Simulation summary

HSE06-D3(BJ)//r2SCAN+rVV10 run on low-cristobalite SiO2(101) carrying 4.9 single (Q³) SiOH groups per 100 Å², reaction O-BCl2* + H2 → O-BHCl* + HCl (co-reactant's ligand exchange; following O-H* + BCl3 → O-BCl2* + HCl; the grafted B is bonded to one O of the surface), periodic cell with a 1.63 nm² cross section finished: theoretical electronic gap of the thin slab model with its surface states prior to the reaction step = 7.48 eV, energy of the slab's highest occupied state with respect to vacuum prior to reaction = -8.95 eV, slab LUMO energy relative to vacuum before the reaction step = -1.47 eV, theoretical HOMO–LUMO gap of the thin slab at the TS (including surface states) = 7.29 eV, theoretical band gap of the thin slab after the reaction step (surface states included, any gas-phase product removed) = 7.64 eV, vacuum-referenced highest occupied level of the reacted slab once any volatile product has desorbed = -9.07 eV
HSE run on baddeleyite-type hafnium(IV) oxide, copper-sulfur pair (Cu_i–S_O), charge +2, spin 1/2, on the O site with 3 Hf at a mean 2.08 Å, about C1 symmetry, nucleus: O with 3 Hf at 2.08 to 2.10 Å, 4.67 Å from the atom with the most spin finished: ¹⁷O principal hyperfine coupling constant (smallest in magnitude) = -3.07 MHz, oxygen-17 hyperfine interaction tensor eigenvalue with the middle absolute value = -3.14 MHz, principal component of A(¹⁷O) with the largest absolute value = -9.61 MHz, core spin-polarisation contribution to A_iso(¹⁷O) = 1.74 MHz
optB88-vdW on rev-vdW-DF2 geometries run on clean Ta(110) single-crystal surface, ordered monolayer of the phosphonic acid C11H23O3P (R-PO(OH)2 → RPO3H* + ½ H2, R = undec-10-enyl), packing density 4.35 molecules/nm², 1 per supercell (remark: not checked against measurements) finished: monolayer formation energy per molecule from the uncoated substrate and the vapor (negative values favorable) = -4.37 eV
ωB97X-D3(BJ) run on transition state of the gas-phase ligand exchange Sc(MeCp)3 + Al(CH3)3 → Sc(MeCp)2(CH3) + Al(MeCp)(CH3)2, singlet PES, step 1/2 finished: r(Sc–C) of the scissile bond = 2.58 Å, Sc-C Mayer bond order (bond broken by the reaction) = 1.31, r(Al–C) of the scissile bond = 1.97 Å, Al-C Mayer bond order (bond broken by the reaction) = 0.99, Sc-C internuclear distance for the bond formed in going from reactants to products = 3.25 Å, Mayer bond order (MBO) of the Sc–C bond created during the reaction = 0.13